First-principles data

- orthorhombic Pt2Mo in Immm, (110) surface plane, 9.0 Å film: DFT (r2SCAN) avg. NN distance rNN 2.639 Å, slab thickness between the outermost nuclei 6.792 Å, minimum interatomic distance 2.526 Å